First-principles data

[r²SCAN+rVV10] Ag2BaKTe4 (I4mm, No. 107): nearest neighbours (Ag–Te) = 2.83 Å, nearest neighbours (Te–Te) = 3.20 Å, nearest neighbours (Ba–Te) = 3.45 Å, nearest neighbours (K–Te) = 3.50 Å
[r2SCAN] AcAm3N4 (Cmmm): formation energy = -1.24 eV per atom